DFT results

1. Sc_Al–O_N complex at the 180° domain wall lying in the (10-10) plane of wurtzite AlN, zigzag IDB*, q = +1, defect sites (0.333, 0.667, 0) and (0.667, 0.333, 0) in the nonpolar parent cell, 1 defect per 93 Å²: r²SCAN+rVV10 shortest bond of Sc (at its best place at the wall) 1.99 Å, Bader charge of Sc (at its best place at the wall) 1.91 e, shortest bond of O (at its best place at the wall) 1.87 Å, Bader charge of O (at its best place at the wall) -1.71 e, shortest bond of Sc (in its preferred domain) 2.01 Å, Bader charge of Sc (in its preferred domain) 1.90 e
2. Sc on the Al site at the 180° domain boundary on the (10-10) plane in wurtzite AlN, IDB* in the zigzag orientation, -2% equibiaxial strain transverse to the polarization, 0 charge state, 92 Å² of boundary per defect: r²SCAN+rVV10 shortest bond of Sc (at its best place at the wall) 2.01 Å, Bader charge of Sc (at its best place at the wall) 1.86 e, shortest bond of Sc (in its preferred domain) 2.01 Å, Bader charge of Sc (in its preferred domain) 1.86 e
3. wurtzite GaN with Sc on an Ga site paired with a vacant N site at the 180° domain wall on (10-10), zigzag IDB*, q = +1, defect sites (0.333, 0.667, 0) and (-0.333, 0.333, 0) in the nonpolar parent cell, 1 defect per 99 Å²: r²SCAN+rVV10 shortest bond of Sc (at its best place at the wall) 2.01 Å, Bader charge of Sc (at its best place at the wall) 1.83 e, shortest bond of Sc (in its preferred domain) 2.02 Å, Bader charge of Sc (in its preferred domain) 1.83 e